Al2Pt3 (I4/mmm, tetragonal) | r2SCAN | small-sphere absorption in water over the 400–700 nm range: 25 μm²/μm³ | small-sphere absorption in water over the 700–1350 nm range: 4.6 μm²/μm³
VCr2Ag2S6 (C2/m, monoclinic) | r2SCAN | mean Cr spin moment together with the spin it induces in its surroundings: 2.88 μB | mean V spin moment together with the spin it induces in its surroundings: 1.24 μB
BaLaNiO4 (I4mm) | r2SCAN+U | relative change in magnetic moment per unit volumetric strain, (dM/M)/(dV/V): 1.27 | incompressibility K: 133 GPa
InAg6Ca12 (Im-3, cubic) | r2SCAN | Vzz(In): 0.00 ×10²¹ V/m²
KBiVCl6 (P-31c) | r2SCAN+U+rVV10 | V/N: 29.0 Å³/atom
ZrScAgSe4 (Imma, orthorhombic) | HSE06 | computed electronic band gap: 0.91 eV
C6H2Ag2N2O4 (P43) | r2SCAN+rVV10 | N 2p orbital occupancy per atom: 3.3 | normalized first moment of the occupied N 2p projected density of states about the VBM: -5.26 eV | H 1s orbital occupancy per atom: 0.6 | normalized first moment of the occupied H 1s projected density of states about the VBM: -6.65 eV
SnNbY (P4/nmm, tetragonal) | r2SCAN | magnetization: 0.10 T | spin polarization at the Fermi level: 36 %
Sc2Pd3Cu4 (C2/m) | r2SCAN | colour parameter L*: 75 | CIELAB a*: 0.00 | CIELAB yellow-blue coordinate b*: -3 | metric chroma C*ab: 3
CuNiMg2Ge2 (Ibam, orthorhombic) | r2SCAN | Vzz(Ge): -3.23 ×10²¹ V/m² | germanium electric field gradient (EFG) asymmetry parameter: 0.22 | absolute value of the nuclear quadrupole coupling constant of germanium: 15.3 MHz | highest pure quadrupole resonance frequency of germanium: 2.54 MHz
Ni2Sn5 (C2/c) | r2SCAN | distance between the nearest nickel and tin atoms: 2.60 Å
TaCu2Se4 (P-42m, tetragonal) | r2SCAN+rVV10 | density of states at the Fermi level: 0.60 per eV per atom
PuFr2O2Cl4 (C2/m, monoclinic) | r2SCAN+rVV10 | b-axis hole effective mass: 2.3 m_e | hole effective mass at 29° from the c* axis: 5.7 m_e | hole eff. mass (5° from [10−1]): 9.4 m_e
Na4Cr3VO8 (R-3m) | r2SCAN+U shifted to the HSE06 gap | absorption threshold for vertical transitions at α = 1 μm⁻¹: 3.04 eV | computed absorption onset relative to the band gap: 0.12 eV | absorption threshold for vertical transitions at α = 10 μm⁻¹: 5.03 eV | absorption coefficient at 589 nm from direct transitions: 0.00 per μm | limiting efficiency of a 0.5-micrometre-thick solar cell based on the direct absorption spectrum: 1.2 %
AuCu2Pt9 (P4/mmm, tetragonal) | r2SCAN | DOS at the Fermi level (SOC included): 0.84 per eV per atom
PdMg3 (Cmcm, orthorhombic) | r2SCAN | free-carrier plasma energy without interband screening: 6.85 eV | smallest principal value of unscreened ħω_p: 5.93 eV | lowest plasmon energy: 9.91 eV | plasmonic quality factor −ε1/ε2 at 633 nm: 1.6 | opaque-surface solar absorptance α_sol: 18 % | visible transmittance T_vis at a film thickness of 10 nm: 29 %